compound & system & method & remark & result \\
\hline
Sb substituting for Si at the TiSi(111)/Si(001) interface & 1.12×10¹⁴/cm² & HSE06 hybrid DFT & an idealized interface; the same calculation in r2SCAN failed its lab check & ΔE vs. main interface site (Si site, Si interior) 0.90 eV; E(Si site, 3rd atomic layer of Si) − E(main interface site) 0.28 eV; energy on the substitutional site in the first atomic layer of Si relative to the main interface site 0.00 eV; site energy when replacing silicon in the interior of TiSi, with the main interface site taken as zero 1.59 eV \\
Se_As at the Al$_{0.5}$Ga$_{0.5}$As/GaAs(001) interface & 1.56×10¹⁴/cm² & HSE06 hybrid DFT & - & site energy when replacing arsenic in the interior of GaAs, with the main interface site taken as zero 0.07 eV; relative energy when substituting for As in the first GaAs atomic layer (main interface site = 0) 0.04 eV; E$_{rel}$ (As site, Al$_{0.5}$Ga$_{0.5}$As atomic layer 2, main interface site = 0) 0.00 eV; site energy when replacing arsenic in the interior of Al$_{0.5}$Ga$_{0.5}$As, with the main interface site taken as zero -0.02 eV \\
P_N at the In$_{0.25}$Ga$_{0.75}$N/GaN(0001) interface & 2.85×10¹⁴/cm² & r2SCAN meta-GGA & - & site energy when replacing nitrogen in the interior of GaN, with the main interface site taken as zero 0.39 eV; energy at the N site in the sixth atomic layer of GaN relative to the main interface site 0.39 eV; energy with respect to the main interfacial site when substituting for nitrogen in the fourth atomic layer of GaN 0.37 eV; E$_{rel}$ (N site, GaN atomic layer 2, main interface site = 0) 0.29 eV; relative energy when substituting for N in the first In$_{0.25}$Ga$_{0.75}$N atomic layer (main interface site = 0) 0.00 eV; site energy when replacing nitrogen in the interior of In$_{0.25}$Ga$_{0.75}$N, with the main interface site taken as zero 0.16 eV \\
S in place of Ge or Si at the interface of NiSi0.5Ge0.5(010) on Si0.5Ge0.5(001) & 1.62×10¹⁴ per cm² & HSE06 hybrid DFT & a lone dopant may differ; an idealized interface; the same calculation in r2SCAN failed its lab check & site energy when replacing germanium in the interior of Si$_{0.5}$Ge$_{0.5}$, with the main interface site taken as zero 1.54 eV; energy on the Ge site in the third Si$_{0.5}$Ge$_{0.5}$ atomic layer relative to the main interface site 0.82 eV; relative energy when substituting for Si in the first NiSi$_{0.5}$Ge$_{0.5}$ atomic layer (main interface site = 0) -0.05 eV; E$_{rel}$ (Ge site, NiSi$_{0.5}$Ge$_{0.5}$ atomic layer 2, main interface site = 0) 0.00 eV; site energy when replacing germanium in the interior of NiSi$_{0.5}$Ge$_{0.5}$, with the main interface site taken as zero 0.64 eV \\
substitutional Se on the Si site at the C49-TiSi$_{2}$(010)/Si(001) interface & 1.69×10¹⁴/cm² & r2SCAN meta-GGA & the contact is strongly strained; a lone dopant may differ; an idealized interface; this method failed its lab check & ΔE vs. main interface site (Si site, Si interior) 2.84 eV; energy at the substitutional site in the sixth Si atomic layer relative to the main interface site 2.73 eV; E(Si site, 3rd atomic layer of Si) − E(main interface site) 1.87 eV; energy on the substitutional site in the first atomic layer of Si relative to the main interface site 1.11 eV; relative energy of the impurity substituting for Si in the first C49-TiSi$_{2}$ atomic layer, referenced to the main interface site 0.00 eV; segregation-profile energy at the Si site in the bulk-like region of C49-TiSi$_{2}$, zero at the main interface site 2.66 eV \\
substitutional Sn on Ge or Si sites at the Si/Si$_{0.75}$Ge$_{0.25}$(001) heterointerface & 1.66×10¹⁴/cm² & r2SCAN meta-GGA & the alloy is an ordered stand-in & site energy when replacing silicon in the interior of Si$_{0.75}$Ge$_{0.25}$, with the main interface site taken as zero 0.01 eV; site energy when replacing germanium in the interior of Si$_{0.75}$Ge$_{0.25}$, with the main interface site taken as zero 0.02 eV; energy at the Si site in the sixth atomic layer of Si$_{0.75}$Ge$_{0.25}$ relative to the main interface site 0.01 eV; energy on the Ge site in the third Si$_{0.75}$Ge$_{0.25}$ atomic layer relative to the main interface site 0.01 eV; E$_{rel}$ (Ge site, Si$_{0.75}$Ge$_{0.25}$ atomic layer 2, main interface site = 0) 0.01 eV; relative energy when substituting for Si in the first Si$_{0.75}$Ge$_{0.25}$ atomic layer (main interface site = 0) 0.00 eV \\
La-on-Ge or La-on-Si substitutional defect at the interface of SiO$_{2}$ on (001) Si$_{0.5}$Ge$_{0.5}$ & 1.62×10¹⁴/cm² & r2SCAN meta-GGA & energies inside the insulator are largely the cost of charging the slab; a lone dopant may differ; an idealized interface; this method failed its lab check & site energy when replacing silicon in the interior of Si$_{0.5}$Ge$_{0.5}$, with the main interface site taken as zero 2.73 eV; energy at the Si site in the sixth atomic layer of Si$_{0.5}$Ge$_{0.5}$ relative to the main interface site 2.75 eV; energy on the Si site in the third Si$_{0.5}$Ge$_{0.5}$ atomic layer relative to the main interface site 2.78 eV; E$_{rel}$ (Ge site, Si$_{0.5}$Ge$_{0.5}$ atomic layer 2, main interface site = 0) 3.20 eV; E$_{rel}$ (Si site, Si$_{0.5}$Ge$_{0.5}$ atomic layer 2, main interface site = 0) 3.06 eV; relative energy when substituting for Si in the first Si$_{0.5}$Ge$_{0.5}$ atomic layer (main interface site = 0) 0.00 eV \\
Cl (interstitial) at the boundary between the Si$_{0.75}$Ge$_{0.25}$ layer and the underlying Si(110) & 1.19×10¹⁴/cm² & HSE06 hybrid DFT & the alloy is an ordered stand-in & energy difference, interstitial in the Si interior minus principal interface site 0.11 eV; energy of an interstitial at the interface relative to the main interface site 0.00 eV; relative energy of an interstitial in the bulk of Si$_{0.75}$Ge$_{0.25}$ (main interface site as zero) 0.03 eV \\
La in place of Ni at the interface of NiSi(101) on Si(111) & 1.95×10¹⁴ per cm² & HSE06 hybrid DFT & another sort of site lies lower; a lone dopant may differ; an idealized interface; the same calculation in r2SCAN failed its lab check & energy difference between the Ni-substitutional interface site and the main interface site (former minus latter) 0.00 eV; site energy when replacing nickel in the interior of NiSi, with the main interface site taken as zero 3.88 eV \\
H (interstitial) at the boundary between the GaAs layer and the underlying Ge(001) & 1.55×10¹⁴/cm² & HSE06 hybrid DFT & another sort of site lies lower & energy difference, interstitial in the Ge interior minus principal interface site 0.13 eV; energy of an interstitial at the interface relative to the main interface site 0.00 eV; relative energy of an interstitial in the bulk of GaAs (main interface site as zero) 0.45 eV \\
C substituting for Si at the NiSi(010)/Si(001) interface & 1.69×10¹⁴/cm² & r2SCAN meta-GGA & another sort of site lies lower; an idealized interface; this method failed its lab check & ΔE vs. main interface site (Si site, Si interior) 0.84 eV; E(Si site, 7th Si atomic layer) − E(main interface site) 0.82 eV; E(Si site, 3rd atomic layer of Si) − E(main interface site) 0.67 eV; site energy when replacing a host atom in the second silicon atomic layer, with the main interface site taken as zero 0.81 eV; energy on the substitutional site in the first atomic layer of Si relative to the main interface site 0.74 eV; energy of an interstitial at the interface relative to the main interface site -0.32 eV \\
Zr_Ni at the NiSi$_{0.5}$Ge$_{0.5}$(010)/Si$_{0.5}$Ge$_{0.5}$(001) interface & 1.62×10¹⁴/cm² & r2SCAN meta-GGA & another sort of site lies lower; a lone dopant may differ; an idealized interface; this method failed its lab check & site energy when replacing nickel in the interior of NiSi$_{0.5}$Ge$_{0.5}$, with the main interface site taken as zero 1.39 eV; site energy when replacing germanium in the interior of NiSi$_{0.5}$Ge$_{0.5}$, with the main interface site taken as zero 0.29 eV \\
interfacial Si occupying the Ga site at the Pd(001)/GaAs(001) contact & 1.56×10¹⁴/cm² & r2SCAN meta-GGA & a lone dopant may differ; an idealized interface; this method failed its lab check on Si and Ge & site energy when replacing gallium in the interior of GaAs, with the main interface site taken as zero 1.79 eV; energy at the Ga site in the seventh atomic layer of GaAs relative to the main interface site 1.50 eV; energy on the Ga site in the third GaAs atomic layer relative to the main interface site 0.88 eV; relative energy when substituting for Ga in the first GaAs atomic layer (main interface site = 0) 0.00 eV \\
Mo(110) contact on 4H-SiC(0001) with Si replaced by B at the interface & 1.22×10¹⁴/cm² & HSE06 hybrid DFT & a lone dopant may differ; an idealized interface; the same calculation in r2SCAN failed its lab check on Si and Ge & E(X_Si, interior of 4H-SiC) − E(X, main interface site) 1.42 eV; relative energy of the substitutional impurity on the Si site in the third atomic layer of 4H-SiC, referenced to the main interface site 0.30 eV; ΔE for Si-site substitution in atomic layer 1 of 4H-SiC, referenced to the main interface site 0.00 eV \\
interstitial Cl at the NiSi$_{0.5}$Ge$_{0.5}$(010)/Si$_{0.5}$Ge$_{0.5}$(001) interface & 1.62×10¹⁴/cm² & HSE06 hybrid DFT & a lone dopant may differ; an idealized interface; the same calculation in r2SCAN failed its lab check & relative energy of an interstitial in the bulk of Si$_{0.5}$Ge$_{0.5}$ (main interface site as zero) 1.50 eV; energy of an interstitial at the interface relative to the main interface site -0.03 eV; relative energy of an interstitial in the bulk of NiSi$_{0.5}$Ge$_{0.5}$ (main interface site as zero) 2.71 eV \\
gallium replacing germanium or silicon at the interface of C49-TiSi$_{2}$(010) on Si$_{0.5}$Ge$_{0.5}$(001) & 1.62×10¹⁴/cm² & r2SCAN meta-GGA & a nearly equal site gives another shift; an idealized interface; this method failed its lab check & relative energy of the impurity substituting for Si in the first C49-TiSi$_{2}$ atomic layer, referenced to the main interface site 0.03 eV; segregation-profile energy at the Si site in the bulk-like region of C49-TiSi$_{2}$, zero at the main interface site 0.37 eV \\
Cd-on-Ga or Cd-on-In substitutional defect at the interface of In$_{0.5}$Ga$_{0.5}$P on (001) GaAs & 1.56×10¹⁴/cm² & HSE06 hybrid DFT & - & site energy when replacing gallium in the interior of GaAs, with the main interface site taken as zero 0.10 eV; E$_{rel}$ (Ga site, GaAs atomic layer 2, main interface site = 0) 0.04 eV; relative energy when substituting for Ga in the first In$_{0.5}$Ga$_{0.5}$P atomic layer (main interface site = 0) 0.00 eV; site energy when replacing gallium in the interior of In$_{0.5}$Ga$_{0.5}$P, with the main interface site taken as zero 0.20 eV \\
As substituting for Ge at the NiGe(212)/Ge(001) interface & 1.55×10¹⁴/cm² & r2SCAN meta-GGA & the contact is strongly strained; an idealized interface; this method failed its lab check & ΔE vs. main interface site (Ge site, Ge interior) 0.89 eV; E(Ge site, 7th Ge atomic layer) − E(main interface site) 0.73 eV; E(Ge site, 3rd atomic layer of Ge) − E(main interface site) 0.22 eV; site energy when replacing a host atom in the second germanium atomic layer, with the main interface site taken as zero 0.10 eV; energy on the substitutional site in the first atomic layer of Ge relative to the main interface site 0.00 eV; site energy when replacing germanium in the interior of NiGe, with the main interface site taken as zero 0.25 eV \\
interfacial Al occupying the Ga site at the Au(001)/GaAs(001) contact & 1.56×10¹⁴/cm² & HSE06 hybrid DFT & an idealized interface; the same calculation in r2SCAN failed its lab check on Si and Ge & site energy when replacing gallium in the interior of GaAs, with the main interface site taken as zero 0.12 eV; energy on the Ga site in the third GaAs atomic layer relative to the main interface site 0.13 eV; relative energy when substituting for Ga in the first GaAs atomic layer (main interface site = 0) 0.00 eV \\
iron in an interstitial site at the interface between SiO$_{2}$ and Si(001), rough-interface model & 1.69×10¹⁴/cm² & r2SCAN meta-GGA & a nearly equal site gives another shift; energies inside the oxide are probably several eV too high; an idealized interface; this method failed its lab check & energy difference, interstitial in the Si interior minus principal interface site -0.05 eV; energy of an interstitial at the interface relative to the main interface site 0.00 eV; relative energy of an interstitial in the bulk of SiO$_{2}$ (main interface site as zero) 2.74 eV; site energy when replacing oxygen in the interior of SiO$_{2}$, with the main interface site taken as zero 2.75 eV \\
Si$_{0.5}$Ge$_{0.5}$ on (110) Si with Tl substitution for either Ge or Si at the interface & 1.19×10¹⁴/cm² & r2SCAN meta-GGA & the alloy is an ordered stand-in & ΔE vs. main interface site (Si site, Si interior) 0.17 eV; energy change on moving the impurity from the main interface site to a lattice site in the fifth silicon atomic layer 0.17 eV; E(Si site, 3rd atomic layer of Si) − E(main interface site) 0.14 eV; energy on the substitutional site in the first atomic layer of Si relative to the main interface site 0.08 eV; relative energy when substituting for Ge in the first Si$_{0.5}$Ge$_{0.5}$ atomic layer (main interface site = 0) 0.05 eV; relative energy when substituting for Si in the first Si$_{0.5}$Ge$_{0.5}$ atomic layer (main interface site = 0) 0.03 eV \\
antimony replacing silicon at the interface between NiSi(001) and Si(001) & 1.12×10¹⁴/cm² & r2SCAN meta-GGA & the contact is strongly strained; a lone dopant may differ; an idealized interface; this method failed its lab check & ΔE vs. main interface site (Si site, Si interior) 1.23 eV; E(Si site, 7th Si atomic layer) − E(main interface site) 0.99 eV; E(Si site, 3rd atomic layer of Si) − E(main interface site) 0.44 eV; site energy when replacing a host atom in the second silicon atomic layer, with the main interface site taken as zero 0.00 eV; energy on the substitutional site in the first atomic layer of Si relative to the main interface site 0.01 eV; E$_{rel}$ (Si site, NiSi atomic layer 2, main interface site = 0) 0.28 eV \\
oxygen in an interstitial site at the interface of a CoSi$_{2}$(111) film on Si(111) with type-B orientation & 1.95×10¹⁴/cm² & HSE06 hybrid DFT & the contact is strongly strained; an idealized interface; the same calculation in r2SCAN failed its lab check & energy difference, interstitial in the Si interior minus principal interface site -0.02 eV; energy of an interstitial at the interface relative to the main interface site 0.00 eV; relative energy of an interstitial in the bulk of CoSi$_{2}$ (main interface site as zero) 0.97 eV \\
S in place of Si at the interface of TiN(001) on Si(001) & 1.35×10¹⁴ per cm² & r2SCAN meta-GGA & a lone dopant may differ; an idealized interface; this method failed its lab check & ΔE vs. main interface site (Si site, Si interior) 3.21 eV; E(Si site, 7th Si atomic layer) − E(main interface site) 3.13 eV; E(Si site, 3rd atomic layer of Si) − E(main interface site) 1.88 eV; energy on the substitutional site in the first atomic layer of Si relative to the main interface site 0.00 eV \\